Calculated properties

Pt₁₀LaNa (P6/mmm, hexagonal) by DFT (PBEsol) -> N(E) within ~0.4 eV of E_F 0.674 states/eV per atom
TaZrHfN₃ (P-3m1, trigonal) by DFT (PBE) -> N(E) within ~0.4 eV of E_F 0.327 states/eV per atom
FeMnP₂ (Pmc2₁, orthorhombic) by r2SCAN meta-GGA -> N(E) within ~0.4 eV of E_F 0.531 states/eV per atom, spin polarisation in the vicinity of the Fermi level -44.95 %, maximum spin magnetic moment on a single atom 1.397 μB
Heusler LiAg2Sn (Fm-3m) by DFT (PBEsol) (remark: doubtful) -> N(E) within ~0.4 eV of E_F 0.230 states/eV per atom
MoReSe₄ (Pmma, orthorhombic), under 2 GPa by rVV10 -> N(E) within ~0.4 eV of E_F 0.406 states/eV per atom
ZrTi4V2N7 (R3m) by rVV10 -> N(E) within ~0.4 eV of E_F 0.545 states/eV per atom
Al₃B₅N₈ (P3m1, trigonal) by r2SCAN meta-GGA -> N(E) within ~0.4 eV of E_F 0.166 states/eV per atom
Ti2Rh5Co2Al5 (P4mm) by rev-vdW-DF2 -> N(E) within ~0.4 eV of E_F 0.572 states/eV per atom, spin polarisation in the vicinity of the Fermi level 2.34 %, maximum spin magnetic moment on a single atom 0.332 μB